* Al₂₂Zr₉.₈Sc₉O₄₅.₆N₁₃.₆ glass: r²SCAN with HSE06's shift (remark: a learned potential made the glass) calculated Eg (Tauc) 4.006 eV, real part of the refractive index at 633 nm 2.058
* amorphous Ge14Sb14As8Te64: r²SCAN with HSE06's shift (remark: a learned potential made the glass; this method failed a lab check: Tauc gap, between like materials) calculated Eg (Tauc) 0.691 eV
* indium-germanium-antimony-selenium glass (20 at.% In, 6 at.% Ge, 21 at.% Sb and 53 at.% Se): r²SCAN with HSE06's shift (remark: a learned potential made the glass; this method failed a lab check: Tauc gap, between like materials) calculated Eg (Tauc) 1.029 eV
* germanium-tellurium-selenium glass (43 at.% Ge, 24 at.% Te and 33 at.% Se): r²SCAN with HSE06's shift (remark: a learned potential made the glass; this method failed a lab check: Tauc gap, between like materials) calculated Eg (Tauc) 0.709 eV
* amorphous Ga26Te38Se36: r²SCAN with HSE06's shift (remark: a learned potential made the glass; this method failed a lab check: Tauc gap, between like materials) calculated Eg (Tauc) 0.921 eV
* Ti₂₅.₅Al₉.₄O₆₅.₁ glass: r²SCAN with HSE06's shift (remark: a learned potential made the glass) calculated Eg (Tauc) 4.031 eV, real part of the refractive index at 633 nm 2.268
* germanium-arsenic-selenium-sulfur glass (18 at.% Ge, 29 at.% As, 35 at.% Se and 18 at.% S): r²SCAN with HSE06's shift (remark: a learned potential made the glass; this method failed a lab check: Tauc gap, between like materials) calculated Eg (Tauc) 1.561 eV
* La₂₂Hf₈.₅Zr₆.₂Si₁.₉O₅₁.₅N₉.₈ glass: r²SCAN with HSE06's shift (remark: a learned potential made the glass) calculated Eg (Tauc) 3.765 eV, real part of the refractive index at 633 nm 2.157